First-principles data

HSE06 run on MgP₂O₆ (space group P3̄1m) finished: enthalpy of formation = -2.4 eV/atom